[LAK on r2SCAN geometries] indium gallium oxide (amorphous, 1 In per 2 Ga), O atom (bonded to 2 In and 1 Ga at 1.89 to 2.20 Å), quenched sample no. 1, free of defects (remark: such values missed their lab check; a learned potential made the glass): quadrupole coupling C_Q of ¹⁷O = 4.94 MHz
[binary-encounter-Bethe (BEB) theory on Hartree-Fock orbitals with an ωB97M-V threshold] gaseous Te(SiMe3)2, name: bis(trimethylsilyl)tellurium (remark: not checked against measurements): total electron-impact ionization cross section at 8 eV = 0.142 Å², total electron-impact ionization cross section at 10 eV = 1.09 Å², total electron-impact ionization cross section at 12 eV = 2.58 Å², total electron-impact ionization cross section at 15 eV = 5.61 Å², total electron-impact ionization cross section at 20 eV = 12.5 Å², total electron-impact ionization cross section at 30 eV = 21.8 Å²
[r2SCAN (VASP)] GaSb [F4̄3m, cubic], selenium on an antimony site at an antiphase domain boundary lying on (110), q = +1 (remark: not checked against measurements): segregation energy (on the site nearest the fault plane, negative if bound) = 0.320 eV, segregation energy (on the lowest site near the fault, negative if bound) = -0.032 eV
[PBE0-D3(BJ)//ωB97X-D3(BJ)] SiH₂I₂···SiH₂ reactant complex on the gas-phase insertion pathway to SiH₃SiHI₂, singlet state (remark: not checked against measurements): enthalpy at 298 K relative to the separated reactants = -70.6 kJ/mol
[ωB97M-V/SMD//B3LYP-D4] fourth transition state in the aqueous cleavage of the Ti-N bond of Ti(OH)3-NHTi(OH)3 (a cluster model of the oxidised surface of a nitride of Ti) by H2O2 (keeping its O-O bond), 3 further explicit waters, etchant at 1 mol/L, a path on which the metal first binds the new group; at this point: Ti-N breaks: Ti-N Wiberg bond order (bond to the leaving group) = 0.08, intrinsic atomic orbital charge on the central Ti = 1.46 e, intrinsic atomic orbital charge on the leaving N = -0.92 e
[HSE06] hexagonal GaN, copper replacing gallium, charge -1, spin 1/2, about Cs symmetry, nucleus: N with 3 Ga at 1.90 to 1.91 Å and 1 Cu at 2.05 Å, 2.05 Å from the atom with the most spin: isotropic ¹⁴N hyperfine coupling a = 2.51 MHz, axial ¹⁴N hyperfine coupling b (A∥ = a + 2b) = 1.60 MHz, quadrupole coupling eQVzz/h of ¹⁴N = -1.15 MHz, field-gradient asymmetry η = 0.36, net spin on the atom (in its Voronoi cell) = 0.025 electrons, net s spin on the atom (in its PAW sphere) = 0.001 electrons
[r2SCAN+rVV10] amorphous SiO2 with 4.1 OH per nm², band of the antisymmetric Si-Cl stretch of Cl bonded to Si (one mode per cell) at the reacting site after the step O-H* + SiHCl3 → O-SiHCl2* + HCl, 1.5 nm² cell (remark: not checked against measurements; one small patch, and a learned potential made the glass; the product may have lower forms): infrared intensity (per cell, field normal to the surface) = 33 km/mol
[B2GP-PLYP-D3(BJ)//ωB97X-D3(BJ)] gaseous ScCl3(C2H4), name: trichloro(ethylene)scandium (remark: not checked against measurements): vertical ionization energy = 10.99 eV, adiabatic ionization energy (the cation is rearranged) = 10.28 eV, vertical electron affinity = 0.97 eV, adiabatic electron affinity = 1.87 eV, anion vertical detachment energy = 2.65 eV
[TASK on r2SCAN geometries] Ge (Fd-3m) with N on 0.781% of the Ge sites (3.4×10²⁰ cm⁻³), periodic array of neutral dopants, at the undoped r2SCAN lattice, no spin-orbit coupling, conduction band edge taken at L (remark: not checked against measurements): shift of the valence band edge on doping (aligned at the host's cores) = -0.037 eV, spectral weight kept by the valence band edge = 96 %, share of the valence band edge on N = 0.8 %, shift of the conduction band edge on doping (aligned at the host's cores) = -0.018 eV, spectral weight kept by the conduction band edge = 87 %, share of the conduction band edge on N = 0.8 %
[HSE06 on r2SCAN geometries] indium zinc oxide (amorphous, 1 In per 3 Zn), Zn atom (bonded to 4 O; 2.41 Å from the defect) at interstitial H (charge +1; as a hydroxyl; nearest metals Zn at 2.3 Å, Zn at 2.4 Å, Zn at 2.5 Å, Zn at 2.6 Å and Zn at 2.7 Å) (remark: such values missed their lab check; a learned potential made the glass): quadrupole coupling C_Q of ⁶⁷Zn = 22.7 MHz
[r2SCAN on r2SCAN+rVV10 geometries] a-SiCN:H with 39 at.% H (modeled as Si₃₆N₂₂C₂₈H₅₄), reaction Si-H + HF → Si-F + H2 of one molecule with one Si-H bond, one typical 1.49 Å Si–H bond, bonded neighbours: 1 H and 3 C for the target Si, 1 Si for the outgoing H (remark: the same calculation in r2SCAN+rVV10 missed its lab check on reaction energies; the glass is a bond-switching model): reaction energy (from the free gas and the empty glass, with the by-product removed to the gas, negative if favourable) = -1.47 eV
[r2SCAN-D4//PBE0-D3(BJ)] the gas-phase reaction Ta(N(CH3)2)5 → Ta(CH3NCH2)(N(CH3)2)3 + HN(CH3)2 (remark: the same calculation in ωB97M-V missed its lab check on main-group barriers): activation enthalpy at 298 K (one step) = 130.7 kJ/mol